PET-OMAD-S (machine-learned potential) gives a Zr_Sc center in C15 ScIr2 (1 out of 8) a ΔE_sub of 0.1 eV. LDA gives As substituting for S in Cd2SSe in P4/mmm (25% As) (remark: doubtful) an electronic density of states near the Fermi level (within about 0.4 eV) of 0.317 states/eV per atom. SCAN predicts that HfZrTi2O8 in Imm2 (remark: doubtful: it includes the strain energy of another functional's geometry) has a formation energy per atom of -3.6 eV atom⁻¹. r2SCAN predicts that a sheet of zirconium chloronitride (ZrNCl) in #166 (1-layer-thick film) has a me* of 0.54 mₑ. MS2 predicts that a Cu_Ni center (site 1 of 2) in CoNi3Si8 in #47 (1 out of 6) has an electronic density of states near the Fermi level (within about 0.4 eV) of 0.225 states/eV per atom. PBE gives Li2Co3NbO8 in #186 a theoretical max. energy gap near EF of 0.782 eV and a theoretical energy separation between the highest filled and lowest empty states of 0.782 eV. MACE-MPA-0 (machine-learned potential) predicts that a neutral Li_Nb center (site 1 of 2) in NaLiNb2O6 in #146 (40-atom cell, μi = μi(pure element)) has an energy of formation of 11.1 eV. HSE06 gives a sheet of Sn2TeSSe2 in #10 (1-layer-thick film) a theoretical bandgap energy of 0.0 eV.